Simulation summary

Al8Se5S3 (P3m1, no. 156) by LDA → effective mass of electrons 0.66 m0
Ba2SrZr3O9 (Pmm2) by PBE → effective mass of electrons 0.54 m0
BeCd4Zn3Te8 (Pm, no. 6), (100) biaxial strain, ε = +1% by LDA → effective mass of electrons 0.09 m0
Ge2SSe (P2_1/m, no. 11) by LDA (VWN) → effective mass of electrons 0.24 m0
rutile titania, (001) biaxial strain, ε = -3% by PBE (remark: doubtful) → effective mass of electrons 0.88 m0 [lab value: unstrained TiO2 (anatase, I41/amd): electron mass = 1 m_e (approximate)]
KAlF4 (potassium aluminum tetrafluoride) (I-4m2, no. 119) by SCAN → effective mass of electrons 0.58 m0
CsLaO2 (P6_3/mmc, no. 194) by PBEsol → effective mass of electrons 0.53 m0
TiPtS4 (P2/m) by vdW-DF-C09 (remark: doubtful: the gap is so narrow that the bands may be inverted) → effective mass of electrons 0.36 m0
Ge2WO5 (C2/m, no. 12) by PBE (remark: doubtful) → effective mass of electrons 0.96 m0
Al2AsSb (P-4m2) by LDA → effective mass of electrons 0.09 m0
Li3GaN2 (I41/amd) by PBEsol → effective mass of electrons 0.37 m0
Hf2TiSiO8 (I-4m2, no. 119), applied [110]–[001] shear of +2.4% by LAK → effective mass of electrons 1.81 m0